First-principles data

According to DFT (PBEsol), an ultrathin sheet of BiAs3Se3Te3 has an enthalpy of formation of -0.07 eV per atom.

At the r2SCAN meta-GGA level, HgCd2ZnO4 (P3m1) (remark: doubtful: it includes the strain energy of another functional's geometry) shows an enthalpy of formation of -1.01 eV per atom.

According to DFT-LDA, Ba2ZrTiO6 (P4/mmm) has an enthalpy of formation of -3.57 eV per atom.

At the MACE-MPA-0 (machine-learned potential) level, Sc2PbSnO6 (Pmn21) shows an enthalpy of formation of -2.53 eV per atom.

According to AM05, Ga2InNSb2 (P3m1) (remark: doubtful: it includes the strain energy of another functional's geometry) has an enthalpy of formation of 0.24 eV per atom.

At the r2SCAN+rVV10 level, Hf3VS8 (P2/m) (remark: doubtful: it includes the strain energy of another functional's geometry) shows an enthalpy of formation of -1.64 eV per atom.

At the PET-MAD-S 1.6 (machine-learned potential) level, Pb2Hg3Te5 (I-4m2) shows an enthalpy of formation of -0.23 eV per atom.

According to r2SCAN meta-GGA, Ba2SrTi3O9 (Cmmm) (remark: doubtful: it includes the strain energy of another functional's geometry) has an enthalpy of formation of -3.42 eV per atom.

At the r2SCAN meta-GGA level, Tl2Na3Ag3Se4 (Cm) (remark: doubtful: it includes the strain energy of another functional's geometry) shows an enthalpy of formation of -0.59 eV per atom.

At the MACE-MPA-0 (machine-learned potential) level, Al3Hf2C2N3 (Imm2) shows an enthalpy of formation of -0.90 eV per atom.

At the DFT (PBEsol) level, CuAu-type InGaAs2 shows an enthalpy of formation of -0.24 eV per atom.

According to DFT (PBE), NbRuCo2 (Pmm2) (remark: doubtful: it includes the strain energy of another functional's geometry) has an enthalpy of formation of -0.14 eV per atom.